Y2Rh2Si3 (space group Cmcm, No. 63); r2SCAN (remark: metallic, and in good metals electrons carry most of the heat); K/G 1.81; longitudinal speed of sound 6.14 km/s; shear wave velocity 3.46 km/s; mean sound velocity vm 3.85 km/s; Debye temperature TD 441 K; κL,min 1.1 W/mK
Sc3Hf4TaN8 (space group R-3m, No. 166); r2SCAN (remark: metallic, and in good metals electrons carry most of the heat); K/G 1.43; longitudinal speed of sound 6.95 km/s; shear wave velocity 4.18 km/s; mean sound velocity vm 4.62 km/s; Debye temperature TD 613 K; κL,min 1.7 W/mK
BaRhNbO6 (space group C2, No. 5); r2SCAN; K/G 2.22; longitudinal speed of sound 4.88 km/s; shear wave velocity 2.59 km/s; mean sound velocity vm 2.89 km/s; Debye temperature TD 348 K; κL,min 0.91 W/mK
NiMnSe4 (space group P2/m, No. 10); r2SCAN+rVV10 (remark: metallic, and in good metals electrons carry most of the heat); K/G 2.19; longitudinal speed of sound 3.53 km/s; shear wave velocity 1.88 km/s; mean sound velocity vm 2.10 km/s; Debye temperature TD 232 K; κL,min 0.56 W/mK